Simulation summary

Within r2SCAN+rVV10, the (11-1) surface of Hf3ZrN [Cm] is found to have a surface energy γ of 2.34 J/m^2. The (312) surface of Nb2B [I4/mcm] was studied in r2SCAN, where its surface energy γ equals 2.93 J/m^2. A (011̄1) slab of Pt₂Au [P3̄m1] was studied in r2SCAN, where its surface energy γ equals 1.37 J/m^2. The (310) surface of Zr9O2N4 [C2/m] was studied in r2SCAN, where its surface energy γ equals 1.54 J/m^2. Within r2SCAN, a (101) slab of Bi₃₁MnO₃₂Se₁₆ [P4mm] is found to have a surface energy γ of 0.54 J/m^2. The (100) surface of Ba5Pd2 [C2/c] was studied in r2SCAN, where its surface energy γ equals 0.35 J/m^2. A (111) slab of Sc₃TlN [Pm3̄m] was studied in r2SCAN+rVV10, where its surface energy γ equals 1.96 J/m^2. A (116) slab of ThMn₂Si₂ [I4/mmm] was studied in r2SCAN, where its surface energy γ equals 1.60 J/m^2. Within r2SCAN+rVV10, a (110) slab of Zr₂Al₃ [Fdd2] is found to have a surface energy γ of 2.14 J/m^2. Within r2SCAN+rVV10, a (001) slab of Ag₃BiSe₄ [I4̄2m] is found to have a surface energy γ of 0.36 J/m^2. Within LDA, a (112) slab of D022 TaPd₃ [I4/mmm] is found to have a surface energy γ of 2.31 J/m^2. Within r2SCAN, a (0001) slab of Zr₂CO [R3̄m] is found to have a surface energy γ of 1.39 J/m^2. Within r2SCAN, a (101̄) slab of Ta₅NbC₆ [C2/m] is found to have a surface energy γ of 1.69 J/m^2. A (0001) slab of Y₇AlCr₈Te₈O₄₈ [P1̄] was studied in r2SCAN+U, where its surface energy γ equals 1.48 J/m^2. Within r2SCAN, a (202̄5) slab of HfNi₆Si₄ [R3̄m] is found to have a surface energy γ of 2.01 J/m^2. A (110) slab of Mg₂PdCd₂ [I4/mmm] was studied in r2SCAN, where its surface energy γ equals 0.75 J/m^2. A (100) slab of Y₄Pt₃Ga [Pm] was studied in r2SCAN, where its surface energy γ equals 1.25 J/m^2. Within r2SCAN, the (210) surface of GaAl3As4 [P-43m] is found to have a surface energy γ of 1.01 J/m^2. Within r2SCAN, the (0001) surface of LiGe3SbTe5 [R3m] (remark: may be polar) is found to have a surface energy γ of 0.36 J/m^2. Within r2SCAN, the (0001) surface of In3GeO6 [R-3] (another cut) (remark: may be polar) is found to have a surface energy γ of 0.65 J/m^2. A (011̄5) slab of Co₂Pd₃ [R3̄m] was studied in r2SCAN, where its surface energy γ equals 1.44 J/m^2. A (110) slab of 6H-perovskite Ba₃BiRu₂O₉ was studied in r2SCAN, where its surface energy γ equals 0.73 J/m^2. Within r2SCAN+rVV10, a (201̄) slab of Ag₂Ga₂Se₃S [C2] is found to have a surface energy γ of 0.53 J/m^2. A (100) slab of Rb₂AgIn₇ [P4̄m2] was studied in r2SCAN (remark: perhaps lowered by a distortion), where its surface energy γ equals 0.46 J/m^2. Within r2SCAN+rVV10, the (201) surface of PbSn3 [P-4m2] is found to have a surface energy γ of 0.69 J/m^2. The (110) surface of Fe4Al3Si [I4/mmm] was studied in r2SCAN, where its surface energy γ equals 1.71 J/m^2. The (21-30) surface of ThFe3Al2 [P6/mmm] was studied in r2SCAN, where its surface energy γ equals 1.80 J/m^2. A (110) slab of kesterite Ag₂ZnSiS₄ was studied in r2SCAN+rVV10, where its surface energy γ equals 0.74 J/m^2. The (102) surface of CuHg2AlSe4 [I-4] was studied in r2SCAN+rVV10 (remark: may be polar), where its surface energy γ equals 0.57 J/m^2. A (011) slab of orthorhombic platinum monosilicide [Pnma] was studied in r2SCAN, where its surface energy γ equals 1.23 J/m^2. Within r2SCAN, a (100) slab of MnNb₃₁N₃₂ [Pm3̄m] (nonmagnetic calculation) (remark: perhaps lowered by a distortion) is found to have a surface energy γ of 1.18 J/m^2. The (010) surface of Mg3Al4Mo(HPO4)4(PO4)4·8H2O [P1] was studied in r2SCAN, where its surface energy γ equals 0.76 J/m^2.